At the HSE06 level, a neutral Ag vacancy in MgPd2Ag (P4/mmm) (32-atom cell) shows an electronic DOS in a window of about ±0.4 eV centered on the Fermi energy of 0.228 states/eV per atom. At the PBEsol level, neutral tungsten on the ruthenium site (W_Ru) (site 2 of 2) in VWRu6 (P-6m2, #187) (24-atom cell) shows an electronic DOS in a window of about ±0.4 eV centered on the Fermi energy of 1.013 states/eV per atom. At the PBEsol level, Hf3Ti2W3C4 (P3m1) shows an electronic DOS in a window of about ±0.4 eV centered on the Fermi energy of 0.776 states/eV per atom. At the rev-vdW-DF2 level, Cu3Al (I4/mmm) shows an electronic DOS in a window of about ±0.4 eV centered on the Fermi energy of 0.297 states/eV per atom. According to r²SCAN, a neutral zinc interstitial (Zn_i) in Cr4ZnGaS8 (I-4m2, #119) (28-atom cell) has an electronic DOS in a window of about ±0.4 eV centered on the Fermi energy of 0.296 states/eV per atom, a spin polarization near the Fermi level of 51.84 %, a total magnetic moment per cell of 25.16 μ_B and a largest local magnetic moment (spin contribution) of 3.190 μ_B. According to PBEsol, iridium replacing cobalt (Ir_Co) in full-Heusler VCo2Ga (12.5% Ir) (remark: doubtful: the average over energy may be far from the value at the Fermi level itself, and can even change the other way) has an electronic DOS in a window of about ±0.4 eV centered on the Fermi energy of 0.780 states/eV per atom. According to OFR2, neutral aluminum on the strontium site (AlSr) in Sr2Pt3NiAl4 (P-4m2, #115) (30-atom cell) has an electronic DOS in a window of about ±0.4 eV centered on the Fermi energy of 0.527 states/eV per atom. At the AM05 level, Magnéli phase Ti6O11 (P-1, #2) shows an electronic DOS in a window of about ±0.4 eV centered on the Fermi energy of 0.524 states/eV per atom, a spin polarization near the Fermi level of 19.91 % and a largest local magnetic moment (spin contribution) of 0.419 μ_B. At the MS2 level, Cd5Pb3S2Se2Te4 (Fmmm, #69) shows an electronic DOS in a window of about ±0.4 eV centered on the Fermi energy of 0.172 states/eV per atom. According to r²SCAN, a neutral tantalum monovacancy (VTa) in Hf2TaNbC4 (R-3m, #166) (32-atom cell) (remark: doubtful: the average over energy may be far from the value at the Fermi level itself, and can even change the other way) has an electronic DOS in a window of about ±0.4 eV centered on the Fermi energy of 0.267 states/eV per atom. At the optB88-vdW level, Si4C3Ge (Pm, #6) shows an electronic DOS in a window of about ±0.4 eV centered on the Fermi energy of 0.099 states/eV per atom. At the PBEsol level, sodium replacing indium (NaIn) (site 2 of 3) in Pt3In2 (P6_3/mmc, #194) (1 in 16) shows an electronic DOS in a window of about ±0.4 eV centered on the Fermi energy of 0.318 states/eV per atom. At the PBEsol level, a free-standing 2D crystal of Ga2S2Te shows an electronic DOS in a window of about ±0.4 eV centered on the Fermi energy of 0.266 states/eV per atom. According to LDA, cadmium replacing bismuth (CdBi) in Zr6BiSb (Pm-3, #200) (1 in 4) has an electronic DOS in a window of about ±0.4 eV centered on the Fermi energy of 1.332 states/eV per atom. At the HISS level, Au8Ge (I4/mmm) shows an electronic DOS in a window of about ±0.4 eV centered on the Fermi energy of 0.246 states/eV per atom. At the PBEsol level, BaAl2Sn2 (I4/mmm) shows an electronic DOS in a window of about ±0.4 eV centered on the Fermi energy of 0.356 states/eV per atom.